DFT results

At the r²SCAN+SOC level, a neutral Zr vacancy (site 1 of 2) in Zr2WMoC4 [P2/m] (32-atom cell, from the pure elements) (remark: doubtful: it includes the strain energy of another functional's geometry) shows a formation enthalpy of 5.17 eV.
According to HSE06, a neutral Te vacancy (site 4 of 5) in Ge2Sb4S3Te5 [Cm] (42-atom cell, from the pure elements) (remark: doubtful: it includes the strain energy of another functional's geometry) has a formation enthalpy of 1.19 eV.
According to optB86b-vdW, a neutral nickel interstitial in Co<sub>2</sub>NiTe<sub>4</sub> [I4<sub>1</sub>/amd] (28-site supercell, all Δμ = 0 relative to the elemental phases) (remark: doubtful: it includes the strain energy of another functional's geometry) has a formation enthalpy of 0.42 eV.
According to r2SCAN, a neutral gallium-site vacancy (site 2 of 6) in Ga<sub>6</sub>NP<sub>5</sub> [P3m1] (48-site supercell, all Δμ = 0 relative to the elemental phases) (remark: doubtful) has a formation enthalpy of 4.35 eV.
According to PBEsol, a neutral arsenic-site vacancy (site 3 of 3) in Y<sub>6</sub>PAs<sub>5</sub> [C2/m] (36-site supercell, all Δμ = 0 relative to the elemental phases) has a formation enthalpy of 3.26 eV.
According to rev-vdW-DF2, a neutral Se vacancy (site 7 of 7) in Hf4Se7Te [P3m1] (36-atom cell, from the pure elements) has a formation enthalpy of 3.69 eV.
According to LDA, a neutral Si vacancy (site 9 of 14) in SnGeSi14 [R3m] (48-atom cell, from the pure elements) (remark: doubtful: it includes the strain energy of another functional's geometry) has a formation enthalpy of 3.76 eV.
At the PBEsol level, a neutral tellurium-site vacancy (site 1 of 4) in Cd<sub>2</sub>MgSeTe<sub>2</sub> [P3m1] (36-site supercell, all Δμ = 0 relative to the elemental phases) shows a formation enthalpy of 2.90 eV.
At the PET-OMat-S (machine-learned potential) level, a neutral nitrogen-site vacancy in ZrHfCN [I-4m2] (32-site supercell, all Δμ = 0 relative to the elemental phases) shows a formation enthalpy of 3.62 eV.
According to mBEEF, a neutral barium-site vacancy in MgBaO<sub>2</sub> [P3<sub>1</sub>21] (36-site supercell, all Δμ = 0 relative to the elemental phases) (remark: doubtful: it includes the strain energy of another functional's geometry) has a formation enthalpy of 8.08 eV.
At the PET-MAD-S 1.6 (machine-learned potential) level, the neutral nitrogen interstitial in Pd<sub>2</sub>PtBa [C2/m] (36-site supercell, all Δμ = 0 relative to the elemental phases) shows a formation enthalpy of 1.39 eV.
According to mBEEF, a neutral aluminum-site vacancy (4-fold site) in Ta<sub>2</sub>Al<sub>4</sub>C<sub>5</sub> [C2/m] (33-site supercell, all Δμ = 0 relative to the elemental phases) (remark: doubtful: it includes the strain energy of another functional's geometry) has a formation enthalpy of 4.70 eV.
According to rVV10, a neutral Pt vacancy (site 1 of 3) in SnPt3SSe7 [P3m1] (36-atom cell, from the pure elements) has a formation enthalpy of 3.01 eV.
At the LDA level, a neutral sodium antisite on the mercury site in HgNaCsTe<sub>2</sub> [I-4m2] (45-site supercell, all Δμ = 0 relative to the elemental phases) (remark: doubtful: it includes the strain energy of another functional's geometry) shows a formation enthalpy of -0.39 eV.
At the MACE-MPA-0+D3(BJ) (machine-learned potential) level, a neutral sulfur-site vacancy (site 5 of 5) in ZrHf<sub>3</sub>S<sub>5</sub>Se<sub>3</sub> [P3m1] (36-site supercell, all Δμ = 0 relative to the elemental phases) shows a formation enthalpy of 3.60 eV.
According to r²SCAN+D3(BJ), a neutral Rb vacancy (4-fold site) in Rb3PtO4 [I4/mmm] (32-atom cell, from the pure elements) has a formation enthalpy of 3.33 eV.
At the PBEsol level, a neutral platinum-site vacancy (next to 6 Ca and 3 Sn) in SnPtCa [P31m] (27-site supercell, all Δμ = 0 relative to the elemental phases) shows a formation enthalpy of 1.65 eV.
According to PBEsol, a neutral yttrium antisite on the antimony site in YK<sub>2</sub>SbS<sub>4</sub> [P2/m] (32-site supercell, all Δμ = 0 relative to the elemental phases) has a formation enthalpy of -4.84 eV.
According to PBEsol, a neutral Pd vacancy (site 1 of 5) in Pd14InSb [P4/mmm] (32-atom cell, from the pure elements) has a formation enthalpy of 1.63 eV.
At the optPBE-vdW level, a neutral titanium-site vacancy (8-fold site) in Co<sub>5</sub>Ti<sub>3</sub>B<sub>2</sub> [P4/mbm] (40-site supercell, all Δμ = 0 relative to the elemental phases) (remark: doubtful: it includes the strain energy of another functional's geometry) shows a formation enthalpy of 2.57 eV.
At the SevenNet-l3i5 (machine-learned potential) level, a neutral titanium-site vacancy (site 1 of 3) in Ti<sub>5</sub>O [C2/c] (titanium-rich, 36 atoms/cell) shows a formation enthalpy of 1.37 eV.
At the PBEsol+D3(BJ) level, a neutral indium antisite on the antimony site in In<sub>4</sub>PAsSb<sub>2</sub> [P-4m2] (32-site supercell, all Δμ = 0 relative to the elemental phases) (remark: doubtful: it includes the strain energy of another functional's geometry) shows a formation enthalpy of 1.29 eV.
At the SCAN level, a neutral phosphorus antisite on the cadmium site in CdLi<sub>4</sub>P<sub>2</sub> [R-3m] (28-site supercell, all Δμ = 0 relative to the elemental phases) (remark: doubtful: it includes the strain energy of another functional's geometry) shows a formation enthalpy of 0.48 eV.
According to r2SCAN, a neutral sulfur-site vacancy (site 3 of 3) in a sheet of Sn<sub>4</sub>TeS<sub>7</sub> (36-site supercell, all Δμ = 0 relative to the elemental phases) has a formation enthalpy of 2.64 eV.